Simulation summary

1. hexagonal YCuO2 (10-10)/cubic MgSe (100) heterostructure: r2SCAN+rVV10 with HSE06 band edges valence band offset E_v(film) − E_v(substrate) -0.59 eV, conduction band offset E_c(film) − E_c(substrate) 0.80 eV
2. rhombohedral MoS2 (0001)/rhombohedral CuRhO2 (10-11) heterostructure: r2SCAN+rVV10 with HSE06 band edges valence band offset E_v(film) − E_v(substrate) 0.21 eV, conduction band offset E_c(film) − E_c(substrate) -0.67 eV
3. I-42d ZnSiAs2(110) on P-4m2 AlGaAs2(100) [zincblende (110)]: r2SCAN+rVV10 with dielectric-dependent hybrid r2SCAN band edges (remark: not checked against measurements) valence band offset E_v(film) − E_v(substrate) 0.18 eV, conduction band offset E_c(film) − E_c(substrate) 0.10 eV
4. cubic ZnS (110)/cubic SiGe (110) heterostructure: r2SCAN+rVV10 with HSE06 band edges (remark: not checked against measurements) valence band offset E_v(film) − E_v(substrate) -2.05 eV, conduction band offset E_c(film) − E_c(substrate) 0.34 eV